First-principles data

Compound  Theory  Minimum atom–atom distance between film and substrate [angstrom]  Interface dipole Δ [eV]
NiSi(001) grown on InSe(0001) (P-6m2)  r2SCAN+rVV10  2.49  0.00
Fm-3m Co2MnSn(110) on Pnma LaYO3(100)  r2SCAN+rVV10  1.95  1.38
TaSi2(0001) grown on BaCu2S2(001)  r2SCAN+rVV10  2.26  -1.03
Fm-3m TaC(100) on I41/amd ScVO4(110)  r2SCAN+rVV10  2.03  -1.49